{"compound": "Mg5Au4Ga4", "space_group": "I4/m", "method": "DFT-r2SCAN", "interband part of Im ε(ω) at a photon energy of 0.5 eV": 150, "interband part of Im ε(ω) at a photon energy of 0.75 eV": 86, "interband part of Im ε(ω) at a photon energy of 1 eV": 66, "interband part of Im ε(ω) at a photon energy of 1.25 eV": 42, "interband part of Im ε(ω) at a photon energy of 1.5 eV": 36, "interband part of Im ε(ω) at a photon energy of 2 eV": 22}
{"compound": "LaCuAsO", "space_group": "P4/nmm, no. 129", "method": "DFT-r2SCAN", "remark": "metallic, and in good metals electrons carry most of the heat", "Pugh ratio (K/G)": 2.01, "longitudinal speed of sound [km s⁻¹]": 4.54, "transverse speed of sound [km s⁻¹]": 2.48, "Debye-averaged speed of sound [km s⁻¹]": 2.77, "Debye temperature (ΘD) [K]": 315, "κ_min [W/mK]": 0.77}